Simulation summary

Calculations on bis(ethylbenzene)molybdenum adsorbed on wurtzite CoO(0001) with 5.7 bridging OH per nm² (a model of cobalt's native oxide) (1.40 nm² cell) with r²SCAN+rVV10 yield a shortest adsorbate–surface Mo–H distance (Mo of the adsorbate, H of the surface) of 2.87 Å and a net QTAIM (Bader) charge of the adsorbed species of 0.03 e.
With r²SCAN+rVV10, we obtain for MoCl5 adsorbed on Si0.5Ge0.5(100)-(2×1), with one H on each dimer atom (1.22 nm² cell) (remark: one random arrangement of the alloy) a shortest adsorbate–surface Mo–H distance (Mo of the adsorbate, H of the surface) of 1.93 Å and a maximum Mo-Cl bond elongation upon adsorption of 5 %.
Calculations on MoO2Cl2 adsorbed on Ge(100) (2×1) reconstructed surface with every dimer atom capped by one H (A = 1.28 nm² per cell) with r²SCAN+rVV10 yield a shortest adsorbate–surface Mo–H distance (Mo of the adsorbate, H of the surface) of 2.60 Å.